aqueous cleavage of the Si-O bond of SiF2-O in the ring SiF2O(SiH2O)3 (a cluster model of SiO2) by water (helped by H3PO4), 3 further explicit waters, etchant at 1 mol/L, associative path
functional: ωB97M-V/SMD//B3LYP-D4
remark: this method missed its lab check; the change with temperature is unreliable
Gibbs free energy barrier at 80 °C (largest rise from the reactants or any preceding minimum): 66.5 kJ/mol
log10 of the per-bond transition state theory rate in s⁻¹ at 80 °C in 1 M etchant: 3.0
Gibbs free energy barrier at 160 °C (largest rise from the reactants or any preceding minimum): 85.4 kJ/mol
log10 of the per-bond transition state theory rate in s⁻¹ at 160 °C in 1 M etchant: 2.7

aqueous etch step in which H3PO4 breaks the Si-N bond of Si(NH2)2-NH in silicon nitride modeled as the ring cluster Si(NH2)2NH(SiH2NH)2, 3 further explicit waters, etchant at 1 mol/L, associative path
functional: ωB97M-V/SMD//B3LYP-D4
remark: this method missed its lab check; the change with temperature is unreliable; ωB97M-V's Si-N barriers are far below those from measured etch rates
Gibbs free energy barrier at 80 °C (largest rise from the reactants or any preceding minimum): 18.2 kJ/mol
log10 of the per-bond transition state theory rate in s⁻¹ at 80 °C in 1 M etchant: 10.2
Gibbs free energy barrier at 160 °C (largest rise from the reactants or any preceding minimum): 35.1 kJ/mol
log10 of the per-bond transition state theory rate in s⁻¹ at 160 °C in 1 M etchant: 8.7

H3O⁺-assisted cleavage of the Si–O bond by H3PO4 in water for the Si(OSiH3)F2-OSiH3 cluster model of SiO2, 3 further explicit waters, etchant at 1 mol/L, its parts already together, associative path
functional: ωB97M-V/SMD//B3LYP-D4
remark: this method missed its lab check; the change with temperature is unreliable
Gibbs free energy barrier at 80 °C (largest rise from the reactants or any preceding minimum): 73.1 kJ/mol
log10 of the Eyring rate constant per bond (s⁻¹) at 80 °C and 1 M preassociated etchant: 2.1
Gibbs free energy barrier at 160 °C (largest rise from the reactants or any preceding minimum): 89.3 kJ/mol
log10 of the Eyring rate constant per bond (s⁻¹) at 160 °C and 1 M preassociated etchant: 2.2

aqueous SiF3-OSi(OH)F2 + HF reaction (Si–O cleavage, SiO2 cluster model), 3 further explicit waters, etchant at 1 mol/L, associative path
functional: ωB97M-V/SMD//B3LYP-D4
remark: this method missed its lab check; the change with temperature is unreliable
Gibbs free energy barrier at 80 °C (largest rise from the reactants or any preceding minimum): 31.5 kJ/mol
log10 of the per-bond transition state theory rate in s⁻¹ at 80 °C in 1 M etchant: 8.2